[hybrid DFT (HSE06)] Ni0.5Zn0.5WO4 in P2/c, random alloy: calculated band gap = 4.2 eV
[DFT (r2SCAN)] CaIrO3 in Pnma: site moments (Ir) = 0.46 μB
[DFT (r2SCAN)] ordered zinc blende In0.5Ga0.5As, Sb_i diffusion, q=+1 (remark: The search reached its limit of time before it had tried every likely hop, so a lower path is likelier than usual): migration barrier (along [1 0 0]) = 0.95 eV, upper bound on the migration barrier (within the (0 0 1) plane) = 1.17 eV, upper bound on the migration barrier (in all three dimensions) = 1.47 eV
[hybrid DFT (HSE06)] SrMgZnF6 in P-31c, O on F's site: transition level above valence band (+1/0) = 0.75 eV, transition level below conduction band (+1/0) = 7.11 eV, transition level above valence band (0/-1) = 4.02 eV, transition level below conduction band (0/-1) = 3.84 eV
[DFT (r2SCAN)] h-BN in P63/mmc, Al on B's site next to Al on B's site (remark: Al_B–Al_B(0) has rearranged away from the named sites): binding energy (positive if they attract) (Al_B(0) + Al_B(0) → Al_B–Al_B(0)) = 0.47 eV
[DFT (r2SCAN)] NdAu3Al7 intermetallic in R-3c, (01-12)-oriented surface, terminated by Au over Al: work function = 4.0 eV
[r²SCAN+rVV10 with HSE06 band edges] Mg3Te2Se in Cc, nitrogen dopant on a selenium site (N_Se) (remark: further charges may be stable): zero phonon line (electron capture at charge 0) = 2.53 eV, relaxation energy (electron capture at charge 0) = 0.49 eV, mean phonon energy (electron capture at charge 0) = 25 meV, lower bound on the Huang Rhys factor (electron capture at charge 0) = 19.4, classical barrier to nonradiative capture (electron capture at charge 0) = 2.15 eV, emission peak if radiative (electron capture at charge 0) = 2.05 eV
[DFT (r2SCAN)] ZrPd5 intermetallic in Cmmm, (110)-oriented surface, terminated by Pd over Pd, Pd and Zr: work function = 4.6 eV